Q: What does r2SCAN give for monoclinic Ti₄Se (titanium selenide) (P2/c)?
A: The ρ_calc is 4.85 g/cm^3, the energy above the convex hull of competing phases is 238 meV/atom, the cohesive energy (E_coh) is 4.58 eV/atom and the density of states at the Fermi energy is 0.77 per eV per atom.

Q: What does r2SCAN give for tetragonal intermetallic NbMn₂Ni₉ (P4/mmm)?
A: The ρ_calc is 8.78 g/cm^3, the energy above the convex hull of competing phases is 15 meV/atom, the cohesive energy (E_coh) is 4.76 eV/atom and the density of states at the Fermi energy is 0.51 per eV per atom.